CdInAlSnN4 (I-4) was studied in DFT-r2SCAN, where its density equals 6.35 g/cm³ and its cohesive energy equals 4.04 eV/atom. an AlB2-type ScZn2(11-20) slab (slab: large) was studied in BEEF-vdW, on RPBE's structures, where its adsorption energy of Cl by BEEF-vdW equals -2.59 eV, its adsorption energy of OH by BEEF-vdW equals -2.23 eV and its adsorption energy of Cl less that of OH by BEEF-vdW equals -0.36 eV. TlMgF3 (Pm-3m) was studied in r2SCAN+rVV10, where its energy of formation equals -3.1 eV per atom. Within r2SCAN+rVV10, Ba2Ge2Te (I-42d) is found to have a calculated least direct gap of 1.10 eV. ordered Rb0.875Li0.125Si (No. 205) was studied in DFT-r2SCAN, where its volume equals 34 Å³ per atom. Within DFT-r2SCAN, Tm8Co3Pt21 (No. 139) (remark: 4f moments left out; the magnetic order is undecided) is found to have a largest atomic moment of 1.96 μB, a magnetisation of 0.13 T and a size of the spin polarisation at Fermi level of 11 %. Within DFT-r2SCAN, Bi2Ni2Co6Sn11Te11 (No. 2) is found to have a shear modulus of 48 GPa and a Young's modulus of 118 GPa. Within DFT-r2SCAN, an ordered BeGeAs1.5P0.5(11-1) slab (No. 5) is found to have a surface energy of 1.0 J/m².